Calculated properties

LiSnAs (space group R-3m); SCAN (remark: doubtful: it includes the strain energy of another functional's geometry); formation energy: -0.40 eV/atom
palladium selenide Pd6Se (space group R-3m, #166); DFT-r2SCAN; volume: 15.4 Å³/atom
Zr2Sn3SSe9 (space group P3m1, #156), uniaxial [11-20] strain of +1.5%; PET-MAD-S 1.6+D3(BJ) (machine-learned potential); energy relative to the unstrained cell: 1.749 meV/atom; uniaxial stress, positive in tension: 1.437 GPa
La3Fe2Ge2 (space group Immm); vdW-DF-cx; density of states within about 0.2 eV of the Fermi level: 0.872 states/eV per atom
LiAg2NbSe4 (space group P-42m); PET-OMat-S (machine-learned potential); shear modulus (Hill average): 8.61 GPa; Young's modulus (Hill average): 21.66 GPa; elastic constant C11: 44.87 GPa; elastic constant C12: 5.63 GPa; elastic constant C13: 2.98 GPa; elastic constant C33: 26.06 GPa
NOCl (space group Pnma); PBEsol+D3(BJ); theoretical smallest direct gap: 1.788 eV
Ba2SrScTi2O9 (space group P-3m1); DFT-r2SCAN; density: 5.477 g/cm³; mean distance to the nearest neighbour: 2.136 Å; lattice constant a: 5.691 Å; lattice constant c: 6.993 Å; mean distance from the Sr site to its 12 nearest neighbours: 2.825 Å
scandium aluminum gallium nitride ScAl2Ga2N5 (space group I-4m2, #119), ε_biax = -0.5% in the (001) plane; LAK; theoretical band gap: 3.22 eV